- AlN(10-10) surface terminated by one NH2 per top-layer Al and one H per top-layer N, reaction N-AlEt2* + H → N-AlEt* + C2H6 (ligand's removal by a hydrogen atom; following N-H* + AlEt3 → N-AlEt2* + C2H6; the grafted Al is bonded to one N and one NH2 of the surface), 0.93 nm² cell: r2SCAN+rVV10 (remark: not checked against measurements) adsorption energy before reaction (negative if bound) -0.18 eV, reaction energy (from the separated reactants to the separated products) -1.38 eV, reaction energy (from the separated reactants to the adsorbed products, before desorption) -1.64 eV, desorption energy of the gaseous product 0.26 eV
- amorphous HfO2 with 6.7 F per nm², ligand transfer F* + Al(CH3)3 → CH3* + AlF(CH3)2, which hands CH3 to a top Hf atom (originally bonded to 5 F and 1 O), 1.19 nm² cell: RPBE//r2SCAN+rVV10 (remark: not checked against measurements; one patch of a glass that a learned potential made; the surface is metastable, as it has a lower form) adsorption energy before reaction (negative if bound) -0.30 eV, reaction energy (from the separated reactants to the separated products) 0.27 eV, reaction energy (from the separated reactants to the adsorbed products, before desorption) -0.48 eV, desorption energy of the gaseous product 0.75 eV
- amorphous InGaZnO4 with 6.9 OH per nm², reaction O-H* + MoO2Cl2 → O-MoO2Cl* + HCl (first ligand exchange), 1.16 nm² cell: r2SCAN+rVV10 (remark: not checked against measurements; one patch of a glass that a learned potential made) adsorption energy before reaction (negative if bound) -1.85 eV, reaction energy (from the separated reactants to the separated products) -1.00 eV, reaction energy (from the separated reactants to the adsorbed products, before desorption) -1.35 eV, desorption energy of the gaseous product 0.34 eV
- α-cristobalite SiO2(101) terminated by 4.9 non-geminal single silanol groups per nm², reaction O-H* + SiMe3(NMe2) → O-SiMe3* + HNMe2 (first ligand exchange), 1.63 nm² cell: r2SCAN+rVV10 (remark: not checked against measurements) adsorption energy before reaction (negative if bound) -1.02 eV, reaction energy (from the separated reactants to the separated products) -0.98 eV, reaction energy (from the separated reactants to the adsorbed products, before desorption) -1.78 eV, desorption energy of the gaseous product 0.80 eV
- otherwise H-passivated 4H-SiC(0001) surface with bilayer-high steps, reaction SiH4(g) → SiH3* + H* (dissociative adsorption) at two neighbouring atoms of a step's edge (bare C and bare C), 2.62 nm² cell: HSE06-D3(BJ)//r2SCAN+rVV10 (remark: not checked against measurements) adsorption energy before reaction (negative if bound) -0.31 eV, reaction energy (from the separated reactants to the product) -4.21 eV
- adsorbate-free Si(001)-(2×1), reaction AsH3(g) → AsH2* + H* (dissociative adsorption; AsH2 goes to the Si atom and H to the Sn atom) at the two atoms of one dimer (bare Si and bare Sn), 2.36 nm² cell: HSE06-D3(BJ)//r2SCAN+rVV10 (remark: not checked against measurements) adsorption energy before reaction (negative if bound) -1.32 eV, reaction energy (from the separated reactants to the product) -1.82 eV
- H-terminated Si(100)-(2×1) with one H per dimer atom, reaction Si-H* + SiMe3(OEt) → Si-SiMe3* + EtOH (ligand exchange on a hydrogen-ended surface), 1.18 nm² cell: rev-vdW-DF2//r2SCAN+rVV10 (remark: not checked against measurements) adsorption energy before reaction (negative if bound) -0.40 eV, reaction energy (from the separated reactants to the separated products) 0.59 eV, reaction energy (from the separated reactants to the adsorbed products, before desorption) 0.28 eV, desorption energy of the gaseous product 0.31 eV
- clean Nb(110) surface, etch step HF(g) → F (on 3 Nb) + H (on 3 Nb) (HF breaking its H-F bond), 1.23 nm² cell: rev-vdW-DF2//r2SCAN+rVV10 (remark: not checked against measurements) adsorption energy before reaction (negative if bound) -0.32 eV, reaction energy (from the separated reactants to the product) -2.39 eV
- otherwise hydrogen-covered silicon (001)-(2×1) surface, reaction Ge2H6(g) → Ge2H5* + H* (dissociative adsorption) at the two atoms of one dimer (bare Ge and bare Ge), 2.36 nm² cell: ωB97M-V//r2SCAN+rVV10 (remark: not checked against measurements) adsorption energy before reaction (negative if bound) -0.63 eV, reaction energy (from the separated reactants to the product) -2.29 eV
- clean Cu(111) surface, etch step CH3Cl(g) → CH3 (on 3 Cu) + Cl (on 3 Cu) (CH3Cl breaking its C-Cl bond), 0.88 nm² cell: rev-vdW-DF2//r2SCAN+rVV10 (remark: not checked against measurements) adsorption energy before reaction (negative if bound) -0.30 eV, reaction energy (from the separated reactants to the product) -1.10 eV
- clean Si(001)-2x1, one P in the nearest non-bonded like site of the top layer, reaction SiH3CH3(g) → SiH2CH3* + H* (dissociative adsorption) at the two atoms of one dimer (bare Si and bare Si), 2.36 nm² cell: HSE06-D3(BJ)//r2SCAN+rVV10 (remark: not checked against measurements) adsorption energy before reaction (negative if bound) -0.74 eV, reaction energy (from the separated reactants to the product) -2.48 eV
- H-covered Ge(110), reaction SiH2Cl2(g) + H* → SiH2Cl* + HCl(g) (exchange with a surface group; the two bonds swap partners) at a surface Ge atom, 1.36 nm² cell: rev-vdW-DF2//r2SCAN+rVV10 (remark: not checked against measurements) adsorption energy before reaction (negative if bound) -0.25 eV, reaction energy (from the separated reactants to the separated products) 0.52 eV, reaction energy (from the separated reactants to the adsorbed products, before desorption) 0.36 eV, desorption energy of the gaseous product 0.16 eV
- clean InP(110) surface, reaction Si2H6(g) → SiH3* + SiH3* (dissociative adsorption; SiH3 goes to the In atom and SiH3 to the P atom) at two top atoms that surface each other across a trough (bare In and bare P), 1.47 nm² cell: RPBE//r2SCAN+rVV10 (remark: not checked against measurements) adsorption energy before reaction (negative if bound) 0.20 eV, reaction energy (from the separated reactants to the product) 0.18 eV
- β-Si3N4(0001) with 6.0 × 10¹⁴ F/cm² and 6.0 × 10¹⁴ NH/cm², etch step (*N)2(*NH)SiF + HF(g) → (*N)2SiF2···*NH2 (HF adding across the Si-N back bond (to *NH)), 1.50 nm² cell: HSE06-D3(BJ)//r2SCAN+rVV10 with a CCSD(T) cluster correction (remark: not checked against measurements) adsorption energy before reaction (negative if bound) -0.18 eV, reaction energy (from the separated reactants to the product) 0.34 eV
- fluorinated β-Ga2O3(010), θ(F) = 11.6 nm⁻², ligand transfer F* + AlCl(CH3)2 → Cl* + AlF(CH3)2, which hands Cl to a top Ga atom (originally bonded to 3 F and 2 O; already with 1 Cl in place of as many F), 1.37 nm² cell: r2SCAN+rVV10 (remark: not checked against measurements; the surface is metastable, as it has a lower form) adsorption energy before reaction (negative if bound) -2.15 eV
- Ru(0001), with a quarter layer of O in hcp hollows (2×2), reaction N2H4 → NHNH2* + H* (dissociative adsorption), 1.01 nm² cell: RPBE//r2SCAN+rVV10 (remark: not checked against measurements) adsorption energy before reaction (negative if bound) -0.85 eV, reaction energy (from the separated reactants to the product) -0.30 eV, reaction energy (from the separated reactants to the product, at the best site found) -0.93 eV
- clean Mo(110), reaction Si2H6 → SiH3* + SiH3* (dissociative adsorption), 1.12 nm² cell: r2SCAN+rVV10 (remark: not checked against measurements) adsorption energy before reaction (negative if bound) -4.83 eV, reaction energy (from the separated reactants to the product) -5.11 eV
- ZrF4(-111) in the β phase, ligand transfer F* + Si(CH3)4 → CH3* + SiF(CH3)3, which hands CH3 to a top Zr atom (originally bonded to 6 F), 1.80 nm² cell: ωB97M-V//r2SCAN+rVV10 (remark: not checked against measurements) adsorption energy before reaction (negative if bound) -0.50 eV, reaction energy (from the separated reactants to the separated products) 0.80 eV, reaction energy (from the separated reactants to the adsorbed products, before desorption) -0.07 eV, desorption energy of the gaseous product 0.87 eV